DFT results

When Mn<sub>2</sub>NiSn<sub>3</sub> in Cmmm, orthorhombic is calculated with r²SCAN, the total magnetic moment per atom is 1.20 μ_B/atom. When Fe2Pt in P-3m1 is calculated with HSE06, the total magnetic moment per atom is 2.33 μ_B/atom. We ran HSE06 on WRhCoCu in F-43m, cubic (on the lattice of NbRhCoCu) and found that its total magnetic moment per atom is 0.27 μ_B/atom. When Co<sub>4</sub>Ni<sub>2</sub>Pd<sub>3</sub> in Immm, orthorhombic (on the lattice of Ir4Ni2Pd3) is calculated with PBEsol, the total magnetic moment per atom is 1.08 μ_B/atom. When CrCu<sub>5</sub> in C2/m, monoclinic is calculated with PBEsol, the total magnetic moment per atom is 0.00 μ_B/atom. We ran SOGGA11 on VCr<sub>2</sub>CoRh<sub>4</sub> in I4/mmm, tetragonal (at 1.5 GPa) and found that its total magnetic moment per atom is 0.15 μ_B/atom. We ran SOGGA on Hf<sub>5</sub>Mn<sub>4</sub>Cu in P4/mmm, tetragonal and found that its total magnetic moment per atom is 0.00 μ_B/atom. We ran HSE06 on SrFeAl<sub>2</sub> in P2<sub>1</sub>/m, monoclinic and found that its total magnetic moment per atom is 0.00 μ_B/atom.